Relaxed structures from a DFT study of the As vacancy at the perfect screw dislocation in GaAs (F-43m)

They can include metastable forms and reference structures, such as a clean host or a free molecule. Learned potentials proposed many of the starting structures, and made any amorphous part.

The defect in the dipole's cell (As287Ga288, charge -3), relaxed in r2SCAN:
575
Lattice="21.2493 -19.6576 2.0034 20.655 19.6576 -2.0062 0 0 16.0337" pbc="T T T"
Ga 30.114 10.225 -0.977
As 27.79 9.438 -0.77
Ga 13.844 6.903 -0.68
As 13.844 9.355 -0.746
As 25.493 6.16 -0.59
Ga 16.158 10.19 -0.591
Ga 23.136 10.25 -0.576
Ga 25.433 13.548 -0.596
As 18.522 6.122 -0.509
Ga 20.838 6.957 -0.5
As 20.819 9.415 -0.531
As 16.149 12.643 -0.544
As 23.117 12.71 -0.505
Ga 18.456 13.48 -0.459
Ga 18.556 3.669 -0.372
As 18.428 15.933 -0.303
Ga 20.724 16.782 -0.281
Ga 40.682 0.396 0.039
As 20.639 19.233 -0.018
Ga 5.777 0.481 0.117
Ga 33.377 0.389 0.19
Ga 14.122 -2.952 0.376
Ga 28.005 -2.762 0.402
As 5.684 2.922 0.386
Ga 30.919 -0.36 0.457
Ga 35.967 3.643 0.462
As 33.674 2.842 0.642
Ga 8.001 3.7 0.617
As 11.852 -3.88 0.69
As 8.011 6.165 0.728
As 30.418 -6.912 0.815
Ga 11.811 -6.297 0.771
Ga 31.297 6.927 0.886
As 10.339 9.411 0.972
As 31.292 9.396 0.976
As 9.461 -6.972 1.117
Ga 29.063 3.65 1.077
As 28.982 6.125 1.146
Ga 10.332 6.953 1.055
Ga 32.727 -6.064 1.216
Ga 12.672 10.189 1.216
As 32.71 -3.596 1.259
As 12.731 2.788 1.325
Ga 26.63 10.261 1.273
As 15.023 6.094 1.371
Ga 24.328 6.977 1.42
As 17.328 9.38 1.43
As 24.307 9.44 1.409
As 26.619 12.729 1.359
Ga 7.035 -2.77 1.53
As 26.72 2.869 1.514
Ga 15.038 3.637 1.514
As 22.007 6.148 1.51
Ga 17.341 6.924 1.472
Ga 19.643 10.216 1.475
As 19.624 12.671 1.537
Ga 14.976 13.464 1.452
Ga 21.933 13.51 1.527
As 4.736 -3.647 1.588
Ga 22.04 3.688 1.639
Ga 35.011 -2.885 1.651
As 10.71 -0.565 1.658
As 19.727 2.85 1.667
As 21.893 15.964 1.693
Ga 26.773 0.391 1.796
As 24.447 -0.397 1.938
Ga 12.947 0.373 1.912
As 17.515 -0.449 2.013
As 34.904 -0.431 1.987
Ga 2.262 0.433 2.012
Ga 19.817 0.401 1.951
As 6.95 -0.334 2.1
Ga 37.207 0.382 2.063
As 19.989 -16.808 2.306
Ga 22.291 -15.958 2.314
As 22.204 -3.687 2.272
Ga 17.573 -2.901 2.264
Ga 24.513 -2.835 2.3
As 22.278 -13.502 2.446
As 19.927 -6.981 2.435
Ga 22.239 -6.139 2.433
As 15.27 -3.749 2.397
As 37.167 2.829 2.41
Ga 4.525 3.729 2.407
Ga 17.624 -12.729 2.501
Ga 24.589 -12.662 2.514
As 17.624 -10.271 2.544
As 24.594 -10.205 2.539
Ga 19.935 -9.437 2.49
Ga 15.277 -6.205 2.535
As 15.318 -13.552 2.605
As 26.92 -6.903 2.588
As 29.302 -3.628 2.562
Ga 10.608 -2.912 2.61
Ga 26.909 -9.353 2.667
As 9.175 3.013 2.72
Ga 32.484 3.631 2.723
Ga 12.963 -9.484 2.759
As 12.967 -7.029 2.772
Ga 29.255 -6.076 2.766
As 32.47 6.102 2.845
Ga 30.142 0.41 2.86
Ga 30.117 10.233 3.027
Ga 9.07 0.608 3.068
As 30.157 2.867 3.109
As 11.527 6.112 3.131
As 33.92 -7.025 3.21
Ga 8.289 -6.104 3.186
Ga 11.526 3.646 3.224
Ga 27.825 6.942 3.196
As 27.8 9.418 3.234
Ga 13.849 6.92 3.336
As 13.837 9.375 3.273
As 8.311 -3.631 3.363
Ga 31.629 -2.93 3.356
As 25.495 6.157 3.41
Ga 16.156 10.193 3.421
Ga 23.13 10.243 3.431
Ga 25.427 13.539 3.405
Ga 25.537 3.693 3.502
As 18.512 6.113 3.499
Ga 20.831 6.95 3.506
As 20.813 9.409 3.477
As 16.143 12.646 3.468
As 23.112 12.702 3.503
As 36.226 -3.743 3.611
As 16.225 2.816 3.58
Ga 18.543 3.656 3.637
Ga 18.453 13.483 3.554
Ga 38.518 -2.901 3.731
Ga 3.537 -2.839 3.655
As 23.214 2.877 3.654
As 18.425 15.937 3.718
Ga 20.721 16.786 3.739
As 27.954 -0.369 3.859
Ga 23.292 0.425 3.913
As 3.375 -0.398 3.999
As 20.993 -0.423 3.968
As 38.458 -0.45 3.995
Ga 16.273 0.375 3.957
Ga 40.741 0.398 4.032
As 20.633 19.236 4.024
As 13.942 -0.479 4.062
Ga 33.925 0.335 4.128
Ga 5.643 0.438 4.081
Ga 21.042 -2.872 4.244
As 23.472 -16.774 4.293
Ga 18.814 -15.997 4.348
As 18.738 -3.724 4.282
Ga 18.761 -6.178 4.432
As 25.706 -3.647 4.363
Ga 14.076 -2.925 4.382
Ga 28.027 -2.793 4.404
As 31.707 -0.625 4.412
As 5.704 2.906 4.396
As 18.801 -13.538 4.482
As 25.759 -13.475 4.525
Ga 21.109 -12.697 4.461
As 21.105 -10.24 4.496
Ga 23.42 -9.399 4.527
As 16.451 -7.019 4.525
As 23.414 -6.944 4.462
Ga 25.733 -6.099 4.546
Ga 35.969 3.623 4.476
Ga 16.452 -9.475 4.566
As 33.671 2.774 4.647
Ga 14.136 -12.765 4.653
Ga 28.074 -12.65 4.693
As 14.142 -10.309 4.717
As 28.079 -10.201 4.696
As 11.742 -3.661 4.675
Ga 7.994 3.834 4.677
As 30.421 -6.971 4.841
Ga 11.756 -6.15 4.771
As 7.987 6.254 4.752
Ga 30.408 -9.416 4.928
Ga 31.29 6.928 4.899
As 10.342 9.409 4.99
As 31.287 9.395 4.982
As 9.45 -6.954 5.132
Ga 10.335 6.958 5.066
Ga 32.777 -6.305 5.222
Ga 29 3.62 5.214
As 28.98 6.108 5.174
As 32.816 -3.901 5.312
Ga 12.673 10.177 5.263
Ga 26.622 10.258 5.266
As 12.726 2.738 5.365
As 15.016 6.08 5.385
Ga 24.324 6.969 5.424
As 17.324 9.377 5.441
As 24.304 9.431 5.413
As 26.606 12.719 5.363
Ga 7.052 -2.812 5.506
As 26.667 2.891 5.534
Ga 15.037 3.615 5.535
As 22.004 6.145 5.514
Ga 17.337 6.918 5.484
Ga 19.642 10.214 5.486
As 19.623 12.672 5.549
Ga 14.98 13.444 5.48
Ga 21.936 13.513 5.536
As 4.739 -3.662 5.592
Ga 35.075 -2.963 5.64
Ga 22.04 3.688 5.64
Ga 9.033 0.555 5.676
As 19.726 2.848 5.67
As 21.899 15.97 5.706
Ga 26.759 0.444 5.817
Ga 19.803 0.397 5.92
As 17.512 -0.457 5.957
As 35.138 -0.517 6.026
As 6.823 -0.39 6.034
As 24.441 -0.391 5.953
Ga 12.857 0.333 6.127
Ga 2.267 0.433 6.066
Ga 37.372 0.364 6.069
As 20.005 -16.809 6.312
Ga 22.302 -15.963 6.32
As 22.21 -3.686 6.282
Ga 17.56 -2.907 6.256
Ga 24.522 -2.833 6.309
As 19.925 -6.983 6.447
Ga 22.239 -6.14 6.443
As 15.259 -3.758 6.377
As 37.188 2.806 6.41
Ga 4.524 3.728 6.392
As 22.286 -13.506 6.454
Ga 17.622 -12.738 6.51
Ga 24.595 -12.663 6.525
As 24.589 -10.211 6.548
Ga 19.933 -9.44 6.501
Ga 15.273 -6.213 6.53
As 15.313 -13.57 6.622
As 17.62 -10.278 6.558
As 26.904 -6.932 6.593
As 29.232 -3.664 6.567
Ga 12.957 -9.485 6.735
Ga 26.909 -9.384 6.672
As 12.957 -7.027 6.719
As 9.169 2.871 6.652
Ga 29.231 -6.112 6.769
Ga 10.607 -3.013 6.823
Ga 32.442 3.609 6.767
As 32.461 6.088 6.847
As 31.672 -0.623 6.97
Ga 30.111 10.226 7.037
As 10.699 -0.587 7.079
As 11.511 6.104 7.138
Ga 8.268 -6.114 7.204
Ga 31.573 -3.044 7.197
As 30.122 2.846 7.236
Ga 11.482 3.644 7.201
Ga 27.799 6.981 7.194
As 27.787 9.439 7.233
As 33.919 -7.042 7.294
As 13.837 9.358 7.3
As 8.269 -3.654 7.402
As 25.484 6.161 7.421
Ga 13.842 6.903 7.351
Ga 16.155 10.186 7.437
Ga 23.138 10.245 7.438
Ga 25.434 13.544 7.415
As 18.525 6.12 7.509
Ga 20.842 6.953 7.518
As 20.82 9.411 7.486
As 16.139 12.639 7.495
As 23.118 12.705 7.512
As 16.255 2.818 7.597
Ga 18.562 3.666 7.648
Ga 25.515 3.701 7.555
Ga 18.448 13.478 7.568
As 36.212 -3.768 7.656
Ga 3.547 -2.831 7.662
As 23.196 2.878 7.666
As 18.408 15.93 7.741
Ga 38.502 -2.912 7.755
Ga 20.708 16.78 7.75
As 27.774 -0.414 7.914
Ga 23.239 0.425 7.913
As 3.468 -0.387 8.026
As 20.938 -0.423 7.971
Ga 33.799 0.29 7.957
Ga 16.445 0.381 7.963
As 20.619 19.228 8.037
As 14.196 -0.5 8.051
As 38.439 -0.467 8.073
Ga 40.713 0.391 8.074
Ga 5.772 0.48 8.14
Ga 21.022 -2.873 8.244
As 23.469 -16.772 8.31
As 18.718 -3.722 8.284
Ga 29.974 0.555 8.269
Ga 18.825 -15.997 8.353
Ga 18.748 -6.178 8.439
As 25.69 -3.664 8.373
Ga 14.123 -2.951 8.393
As 5.683 2.921 8.406
As 18.804 -13.542 8.489
As 25.762 -13.475 8.539
Ga 21.111 -12.701 8.466
As 21.104 -10.246 8.503
Ga 23.417 -9.405 8.537
As 16.436 -7.016 8.534
As 23.406 -6.953 8.471
Ga 28.013 -2.83 8.465
Ga 35.962 3.592 8.468
Ga 16.441 -9.476 8.575
Ga 25.723 -6.112 8.554
As 33.661 2.725 8.633
Ga 8 3.698 8.636
Ga 14.124 -12.757 8.662
Ga 28.069 -12.631 8.739
As 14.122 -10.287 8.723
As 28.075 -10.186 8.724
As 11.852 -3.879 8.707
As 8.009 6.163 8.748
As 30.402 -6.954 8.85
Ga 11.81 -6.297 8.788
Ga 30.409 -9.407 8.942
Ga 31.298 6.939 8.914
As 10.335 9.406 8.999
As 31.294 9.406 8.992
As 9.459 -6.972 9.133
Ga 10.332 6.949 9.077
Ga 32.714 -6.161 9.238
Ga 28.979 3.804 9.234
As 28.952 6.234 9.187
As 32.692 -3.706 9.327
As 12.733 2.788 9.345
Ga 12.655 10.217 9.257
Ga 26.629 10.261 9.285
As 15.026 6.094 9.395
Ga 24.33 6.975 9.444
As 24.309 9.437 9.425
As 26.621 12.729 9.371
Ga 7.035 -2.77 9.547
As 26.682 2.889 9.549
Ga 15.041 3.636 9.535
As 22.011 6.143 9.53
Ga 17.345 6.923 9.492
As 17.33 9.378 9.453
Ga 19.645 10.213 9.494
Ga 14.953 13.476 9.485
Ga 21.934 13.507 9.544
As 4.737 -3.65 9.605
Ga 35.007 -2.928 9.648
As 19.624 12.668 9.557
As 10.713 -0.564 9.675
As 19.734 2.847 9.69
Ga 22.048 3.684 9.669
As 21.891 15.96 9.713
Ga 12.951 0.373 9.93
Ga 26.622 0.416 9.883
As 17.521 -0.45 10.036
As 34.857 -0.498 10.028
As 24.343 -0.403 9.969
Ga 2.248 0.429 10.048
Ga 19.825 0.399 9.982
As 6.951 -0.334 10.119
Ga 37.168 0.349 10.079
As 19.997 -16.813 10.327
Ga 22.296 -15.96 10.335
As 22.182 -3.697 10.28
Ga 17.575 -2.903 10.282
Ga 24.484 -2.844 10.308
Ga 22.226 -6.148 10.448
As 15.271 -3.749 10.414
As 37.148 2.801 10.428
Ga 4.522 3.728 10.428
As 22.278 -13.505 10.465
Ga 17.613 -12.753 10.516
Ga 24.588 -12.665 10.533
Ga 19.925 -9.45 10.506
As 19.916 -6.993 10.45
As 15.303 -13.592 10.617
As 17.614 -10.29 10.561
As 24.588 -10.209 10.558
As 26.903 -6.91 10.605
Ga 15.279 -6.204 10.553
As 29.254 -3.625 10.579
Ga 10.61 -2.91 10.627
Ga 26.902 -9.358 10.688
As 9.176 3.014 10.738
Ga 12.965 -9.479 10.777
As 12.969 -7.026 10.788
Ga 29.23 -6.075 10.781
Ga 30.116 0.557 10.782
Ga 32.471 3.616 10.767
As 32.479 6.094 10.852
Ga 30.119 10.245 11.047
Ga 9.073 0.609 11.084
Ga 8.29 -6.102 11.2
As 30.133 2.978 11.183
Ga 11.527 3.647 11.242
As 11.527 6.114 11.151
As 33.883 -6.984 11.284
Ga 31.554 -2.8 11.316
Ga 27.805 6.993 11.255
As 13.833 9.39 11.296
As 27.794 9.454 11.264
As 8.314 -3.629 11.379
As 25.491 6.166 11.441
Ga 13.846 6.93 11.354
Ga 16.154 10.202 11.439
Ga 23.135 10.241 11.449
Ga 25.431 13.535 11.421
As 18.517 6.11 11.517
Ga 20.836 6.948 11.526
As 20.818 9.405 11.494
As 16.136 12.655 11.489
As 23.117 12.699 11.518
As 16.23 2.812 11.597
Ga 25.545 3.702 11.567
Ga 18.446 13.488 11.569
As 36.147 -3.735 11.674
Ga 3.535 -2.843 11.673
As 23.224 2.878 11.691
Ga 18.548 3.653 11.658
As 18.405 15.941 11.731
Ga 38.452 -2.901 11.763
As 27.937 -0.323 11.833
Ga 20.705 16.785 11.751
As 3.377 -0.401 12.022
As 21.002 -0.42 12.012
Ga 16.279 0.373 11.978
Ga 23.304 0.427 11.992
As 20.612 19.234 12.035
As 13.945 -0.478 12.08
As 38.347 -0.457 12.066
Ga 5.644 0.438 12.1
Ga 40.658 0.385 12.073
Ga 33.686 0.271 12.166
As 23.467 -16.777 12.317
As 18.742 -3.724 12.3
Ga 21.047 -2.871 12.267
Ga 18.797 -16.013 12.362
As 25.665 -3.642 12.362
Ga 14.08 -2.923 12.4
Ga 27.963 -2.76 12.404
As 31.459 -0.622 12.361
As 5.705 2.908 12.414
As 18.79 -13.552 12.499
As 25.758 -13.476 12.544
Ga 21.099 -12.706 12.478
As 21.097 -10.248 12.513
Ga 23.411 -9.403 12.544
As 16.453 -7.02 12.542
As 23.403 -6.948 12.478
Ga 18.762 -6.179 12.451
Ga 35.933 3.601 12.493
Ga 16.453 -9.478 12.583
Ga 25.718 -6.094 12.56
Ga 14.138 -12.769 12.667
Ga 28.072 -12.646 12.711
As 14.145 -10.311 12.731
As 28.076 -10.197 12.715
As 11.745 -3.657 12.692
As 33.645 2.747 12.675
Ga 7.995 3.838 12.695
Ga 11.76 -6.144 12.788
As 7.989 6.26 12.769
Ga 30.403 -9.396 12.944
As 30.404 -6.949 12.852
Ga 31.299 6.941 12.92
As 10.341 9.427 13.003
As 31.295 9.407 12.994
As 9.453 -6.945 13.148
Ga 10.336 6.972 13.081
As 28.986 6.15 13.206
Ga 32.714 -6.143 13.278
Ga 29.069 3.676 13.34
Ga 12.663 10.224 13.272
Ga 26.62 10.268 13.302
As 32.641 -3.713 13.407
As 12.726 2.738 13.381
As 15.019 6.077 13.394
As 24.304 9.436 13.436
As 26.606 12.727 13.388
Ga 7.056 -2.812 13.52
Ga 15.037 3.613 13.548
As 22.006 6.147 13.537
Ga 17.338 6.918 13.497
Ga 24.325 6.974 13.456
As 17.328 9.377 13.452
Ga 19.644 10.215 13.499
Ga 14.968 13.482 13.492
Ga 21.94 13.513 13.548
As 4.744 -3.665 13.605
As 26.721 2.905 13.573
As 19.628 12.672 13.557
Ga 34.942 -2.898 13.7
Ga 9.036 0.557 13.691
As 19.73 2.848 13.692
Ga 22.044 3.689 13.669
As 21.904 15.97 13.709
Ga 26.923 0.454 13.921
As 17.516 -0.457 13.981
As 6.828 -0.39 14.048
As 24.545 -0.368 14.007
Ga 19.808 0.397 13.955
Ga 12.855 0.333 14.143
Ga 37.14 0.342 14.138
Ga 2.253 0.432 14.079
As 34.841 -0.477 14.172
As 19.978 -16.819 14.334
Ga 22.282 -15.973 14.338
As 22.22 -3.677 14.304
Ga 17.567 -2.905 14.277
Ga 24.532 -2.813 14.334
As 15.265 -3.755 14.395
As 37.146 2.803 14.439
Ga 4.521 3.73 14.408
As 22.274 -13.515 14.471
Ga 17.611 -12.746 14.529
Ga 24.585 -12.669 14.542
Ga 19.93 -9.44 14.519
As 19.928 -6.981 14.466
Ga 15.278 -6.209 14.547
Ga 22.242 -6.133 14.462
As 29.134 -3.651 14.507
As 15.304 -13.584 14.637
As 17.619 -10.282 14.575
As 24.581 -10.217 14.564
As 26.889 -6.935 14.605
Ga 12.963 -9.477 14.75
Ga 26.898 -9.383 14.689
As 12.961 -7.02 14.734
As 9.171 2.872 14.668
Ga 29.202 -6.079 14.765
Ga 10.608 -3.013 14.84
Ga 32.388 3.627 14.785
As 32.474 6.105 14.859
As 10.698 -0.587 15.096
As 11.512 6.109 15.15
Ga 8.27 -6.112 15.223
Ga 31.3 -2.558 15.221
As 30.207 2.583 15.168
Ga 11.482 3.647 15.215
Ga 27.813 6.979 15.234
As 33.902 -6.984 15.299
As 8.27 -3.652 15.419
As 16.251 2.818 15.611
Ga 25.533 3.694 15.568
As 36.184 -3.731 15.664
Ga 3.552 -2.833 15.672
As 23.209 2.877 15.688
Ga 38.478 -2.902 15.766
Ga 23.288 0.422 15.939
As 3.474 -0.387 16.029
As 20.97 -0.416 15.995
As 28.188 -0.337 15.979
Ga 16.437 0.382 15.978
As 14.191 -0.501 16.067
As 38.397 -0.455 16.065
As 23.464 -16.772 16.324
As 18.729 -3.715 16.305
Ga 21.036 -2.866 16.267
Ga 18.791 -16.01 16.372
As 25.701 -3.652 16.398
As 18.793 -13.548 16.507
Ga 21.101 -12.705 16.483
As 21.103 -10.247 16.521
As 23.414 -6.947 16.49
Ga 18.754 -6.171 16.458
As 25.763 -13.472 16.554
Ga 16.446 -9.467 16.591
Ga 23.416 -9.402 16.553
As 16.442 -7.008 16.551
Ga 25.733 -6.101 16.57
Ga 14.129 -12.745 16.676
As 14.128 -10.277 16.737
As 28.083 -10.173 16.737
Ga 28.072 -12.62 16.754
Ga 30.416 -9.371 16.951
